| compound | method | result |
|---|---|---|
| CoF2(101) on Mg3Sb2(01-11), lattice match 4 | r²SCAN+rVV10 with HSE06 band edges | valence band offset (CoF2 relative to Mg3Sb2) -3.13 eV; conduction band offset (CoF2 relative to Mg3Sb2) 1.32 eV |
| LaOCl(001) on SnO2(110) | r²SCAN+rVV10 with HSE06 band edges | valence band offset (LaOCl relative to SnO2) 0.314 eV; conduction band offset (LaOCl relative to SnO2) 3.06 eV |